| Compound | Symmetry | System | Theory | Remark | Result |
|---|---|---|---|---|---|
| Ag<sub>5</sub>FI<sub>4</sub> | #139 | - | B3LYP | - | calculated E<sub>g</sub>^dir 2.272 eV |
| Li6PO5Cl | F-43m | - | HSE06 | - | calculated E<sub>g</sub>^dir 7.324 eV |
| AgHgSI | #51 | +2.4% biaxial strain in the (001) plane | HSE06 | - | calculated E<sub>g</sub>^dir 2.444 eV |
| BaLa<sub>2</sub>Nb<sub>2</sub>O<sub>9</sub> | #139 | - | r2SCAN+D3(BJ) | - | calculated E<sub>g</sub>^dir 2.003 eV |
| BaAgN | #15 | +1.2% uniaxial strain along [010] | HSE06 | - | calculated E<sub>g</sub>^dir 1.231 eV |
| RbMg<sub>4</sub>Sb<sub>3</sub> | #123 | - | HSE06 | - | calculated E<sub>g</sub>^dir 1.619 eV; harmonic mean of the directional hole effective masses 0.537 m_e |
| Rb2MgIBr3 | Immm | at 4.5 GPa | M05-2X | - | calculated E<sub>g</sub>^dir 7.881 eV |
| C<sub>32</sub>H<sub>34</sub>N<sub>2</sub>O<sub>2</sub>S<sub>2</sub> | #2 | - | rVV10 | doubtful: the cell isn't fully relaxed | calculated E<sub>g</sub>^dir 0.917 eV |
| Ba2MgUO6 | Fm-3m | +2% biaxial strain in the (111) plane | PBEsol+D4 | - | calculated E<sub>g</sub>^dir 2.086 eV |
| Na<sub>2</sub>TlPO<sub>4</sub> | #121 | - | DSH | - | calculated E<sub>g</sub>^dir 6.199 eV |
| MgCd<sub>4</sub>STe<sub>4</sub> | #119 | - | B3PW91 | - | calculated E<sub>g</sub>^dir 2.136 eV |
| Ga<sub>5</sub>Sb<sub>3</sub>As<sub>2</sub> | #5 | - | HSE06 | - | calculated E<sub>g</sub>^dir 0.887 eV; median energy of optical transitions 3.932 eV |